DFT results

| Formula | Space group | experimental value | Method | ΔEf [eV/atom] |
|---|---|---|---|---|
| orthorhombic Nb2HgO6 | Pbcn | - | r2SCAN+rVV10 | -2.4 |
| monoclinic Ir2NiO5 | Cm | - | r2SCAN+U | -1.0 |
| cubic MnTlCsCl6 | F-43m | - | HSEsol | -1.3 |
| BaAg3P | P3m1 | - | r2SCAN | -0.4 |
| orthorhombic Be7Si2O11 | Pna2_1 | - | r2SCAN | -2.9 |
| orthorhombic VAgLi2O4 | Pmn2_1 | - | HSEsol | -2.0 |
| HfNiAs2 | P42/mmc | - | r2SCAN+rVV10 | -0.5 |
| Fe7Co8In | Pm-3m | - | r2SCAN | -0.2 |
| cubic Al2BeO4 | Fd-3m | Al2BeO4 (orthorhombic, Pnma): formation enthalpy -2301.2 kJ/mol (298 K) | r2SCAN | -3.2 |
| monoclinic BiAlV3 | Pm | - | r2SCAN+rVV10 | -0.1 |
| monoclinic W2InN5 | Cc | - | r2SCAN | -0.1 |
| triclinic W2TiO7 | P-1 | - | r2SCAN+U+rVV10 | -2.4 |